Task: estimate the HSE06 result for SrCoCmO₄ (I4mm).
Answer: calculated bandgap 2.69 eV

Q: What does r²SCAN give for MgCu5Zn2 (Immm)?
A: The orbital-resolved DOS at EF for Cu 3d (eV⁻¹ per Cu atom) is 0.090 and the orbital-resolved DOS at EF for Zn 3d (eV⁻¹ per Zn atom) is 0.007.